compound	symmetry	functional	result
Rb4KCu3F12	I4/mmm, No. 139	r2SCAN	ΔE to next VB (same spin) 0.00 eV
Li2YPuO6	R-3, No. 148	r2SCAN	ΔE to next VB (same spin) 0.01 eV
Ca2MgNpO6	P2_1/c, No. 14	r2SCAN	ΔE to next VB (same spin) 0.00 eV; ΔE to VB top of opposite spin 0.56 eV
X1-Gd2SiO5	-	r2SCAN	ΔE to next VB (same spin) 0.00 eV
Y3Mg2CrS8	R-3m, No. 166	r2SCAN	ΔE to next VB (same spin) 0.00 eV
LaScNpO6	P-31c, No. 163	r2SCAN	ΔE to next VB (same spin) 0.00 eV; ΔE to VB top of opposite spin 0.66 eV
Ca2MnWO6	R3, No. 146	r²SCAN+U	ΔE to next VB (same spin) 0.04 eV
Mn4Nb2O9	P-3c1, No. 165	r²SCAN+U	ΔE to next VB (same spin) 0.00 eV